Computed values

amorphous In-Ga-Zn-O (In:Ga:Zn = 5:1:3), O atom (bonded to 3 In at 2.11 to 2.16 Å), quenched sample no. 2, free of defects by r²SCAN with semicore states (remark: such values missed their lab check; a learned potential made the glass) → ¹⁷O quadrupole coupling C_Q (eQV_zz/h) 3.90 MHz
InGaZnO₄ in the amorphous state, O atom (bonded to 3 In and 1 Zn; 2.61 Å from the defect) at an O vacancy holding one H (charge +1; as H on metal; the missing O was bonded to 2 In, 1 Ga and 1 Zn; nearest metals Ga at 2.0 Å, In at 2.3 Å, Zn at 2.3 Å, In at 2.4 Å and Zn at 3.3 Å) by DFT (r2SCAN) (remark: such values missed their lab check; a learned potential made the glass; the sign means little, as η is near 1) → ¹⁷O quadrupole coupling C_Q (eQV_zz/h) 1.72 MHz, EFG tensor asymmetry 0.97
indium zinc oxide (amorphous, 1 In per 2 Zn), O atom (bonded to 1 In and 3 Zn; 3.34 Å from the defect) at an O vacancy holding two H (charge +2; as one H on metal and a hydroxyl; the missing O was bonded to 2 In and 2 Zn; nearest metals Zn at 2.0 Å, In at 2.1 Å, In at 2.6 Å, Zn at 3.0 Å and Zn at 3.0 Å) by DFT (r2SCAN) (remark: such values missed their lab check; a learned potential made the glass) → ¹⁷O quadrupole coupling C_Q (eQV_zz/h) -2.75 MHz, EFG tensor asymmetry 0.49
In₂O₃ in the amorphous state, O atom (bonded to 3 In; 3.32 Å from the defect) at an O vacancy holding one H (charge -1; as H on metal; the missing O was bonded to 3 In; nearest metals In at 1.4 Å, In at 1.9 Å, In at 2.3 Å, In at 3.1 Å and In at 3.8 Å) by DFT (r2SCAN) (remark: such values missed their lab check; a learned potential made the glass; metals trap two of the electrons, and in HSE06 such forms are almost never as stable as charge +1) → ¹⁷O quadrupole coupling C_Q (eQV_zz/h) 4.24 MHz, EFG tensor asymmetry 0.72
indium gallium oxide (amorphous, 2 In per 1 Ga), O atom (bonded to 3 In and 1 Ga; to 4 In without the defect; 3.58 Å from the defect) at interstitial H (charge +1; as a hydroxyl; nearest metals Ga at 2.5 Å, Ga at 2.6 Å, In at 2.7 Å, In at 2.8 Å and In at 2.9 Å) by DFT (r2SCAN) (remark: such values missed their lab check; a learned potential made the glass) → ¹⁷O quadrupole coupling C_Q (eQV_zz/h) -2.17 MHz, EFG tensor asymmetry 0.45
indium gallium oxide (amorphous, 3 In per 1 Ga), O atom (bonded to 2 In and 1 Ga; 2.42 Å from the defect) at interstitial H (charge -1; as a hydroxyl; nearest metals Ga at 2.5 Å, In at 2.6 Å, In at 2.9 Å, Ga at 3.0 Å and In at 3.1 Å) by DFT (r2SCAN) (remark: such values missed their lab check; a learned potential made the glass; metals trap two of the electrons, and in HSE06 such forms are almost never as stable as charge +1) → ¹⁷O quadrupole coupling C_Q (eQV_zz/h) 4.47 MHz, EFG tensor asymmetry 0.57
amorphous In-Ga-Zn-O (In:Ga:Zn = 1:4:1), O atom (bonded to 2 In and 1 Ga; 3.23 Å from the defect) at interstitial H (charge -1; as a hydroxyl; nearest metals Ga at 2.4 Å, Zn at 2.6 Å, In at 2.8 Å, In at 2.9 Å and Ga at 3.2 Å) by LAK on r²SCAN geometries (remark: such values missed their lab check; a learned potential made the glass; metals trap two of the electrons, and in HSE06 such forms are almost never as stable as charge +1) → ¹⁷O quadrupole coupling C_Q (eQV_zz/h) 4.73 MHz
amorphous In-Ga-Zn-O (In:Ga:Zn = 2:2:1), O atom (bonded to 1 In and 2 Ga; 3.17 Å from the defect) at interstitial H (charge -1; as a hydroxyl; nearest metals Ga at 2.5 Å, In at 2.7 Å, Ga at 3.2 Å, In at 3.2 Å and Ga at 3.5 Å) by LAK on r²SCAN geometries (remark: such values missed their lab check; a learned potential made the glass; it may ionize in a larger cell; metals trap two of the electrons, and in HSE06 such forms are almost never as stable as charge +1; includes a lasting rearrangement of the glass) → ¹⁷O quadrupole coupling C_Q (eQV_zz/h) 5.09 MHz
indium zinc oxide (amorphous, 1 In per 3 Zn), O atom (bonded to 1 In and 3 Zn; 2.82 Å from the defect) at interstitial H (charge +1; as a hydroxyl; nearest metals Zn at 2.3 Å, Zn at 2.3 Å, Zn at 2.5 Å, Zn at 2.5 Å and In at 2.6 Å) by LAK on r²SCAN geometries (remark: such values missed their lab check; a learned potential made the glass) → ¹⁷O quadrupole coupling C_Q (eQV_zz/h) -1.17 MHz
Ga₂O₃ in the amorphous state, O atom (bonded to 3 Ga; 3.95 Å from the defect) (the lower in coupling of 2 such) at an O vacancy holding one H (charge +1; as H on metal; the missing O was bonded to 4 Ga; nearest metals Ga at 1.8 Å, Ga at 2.1 Å, Ga at 2.2 Å, Ga at 2.3 Å and Ga at 3.4 Å) by DFT (r2SCAN) (remark: such values missed their lab check; a learned potential made the glass) → ¹⁷O quadrupole coupling C_Q (eQV_zz/h) 6.00 MHz, EFG tensor asymmetry 0.39
gallium zinc oxide (amorphous, 2 Ga per 1 Zn), O atom (bonded to 1 Ga and 2 Zn; 3.36 Å from the defect) at interstitial H (charge -1; as a hydroxyl; nearest metals Zn at 2.6 Å, Zn at 2.6 Å, Zn at 2.6 Å, Zn at 2.7 Å and Zn at 2.7 Å) by HSE06 on r²SCAN geometries (remark: such values missed their lab check; a learned potential made the glass; metals trap two of the electrons, and in HSE06 such forms are almost never as stable as charge +1; includes a lasting rearrangement of the glass) → ¹⁷O quadrupole coupling C_Q (eQV_zz/h) 4.95 MHz
gallium zinc oxide (amorphous, 1 Ga per 5 Zn), O atom (bonded to 3 Zn at 1.84 to 1.93 Å), quenched sample no. 2, free of defects by r²SCAN with semicore states (remark: such values missed their lab check; a learned potential made the glass) → ¹⁷O quadrupole coupling C_Q (eQV_zz/h) 4.45 MHz
indium zinc oxide (amorphous, 1 In per 1 Zn), O atom (bonded to 2 In and 2 Zn at 1.95 to 2.23 Å), quenched sample no. 3, free of defects by LAK on r²SCAN geometries (remark: such values missed their lab check; a learned potential made the glass) → ¹⁷O quadrupole coupling C_Q (eQV_zz/h) -2.21 MHz
amorphous In-Ga-Zn-O (In:Ga:Zn = 3:1:2), O atom (bonded to 2 In and 1 Ga at 1.83 to 2.14 Å), quenched sample no. 5, free of defects by LAK on r²SCAN geometries (remark: such values missed their lab check; a learned potential made the glass) → ¹⁷O quadrupole coupling C_Q (eQV_zz/h) 4.32 MHz
amorphous In-Ga-Zn oxide (In:Ga:Zn = 2:1:1), O atom (bonded to 4 In at 2.09 to 2.29 Å), defect-free, quenched sample 6 by r²SCAN with semicore states (remark: such values missed their lab check; a learned potential made the glass) → ¹⁷O quadrupole coupling C_Q (eQV_zz/h) -1.85 MHz
indium gallium oxide (amorphous, 1 In per 1 Ga), O atom (bonded to 2 In and 1 Ga at 1.90 to 2.12 Å), quenched sample no. 1, free of defects by LAK on r²SCAN geometries (remark: such values missed their lab check; a learned potential made the glass) → ¹⁷O quadrupole coupling C_Q (eQV_zz/h) 4.13 MHz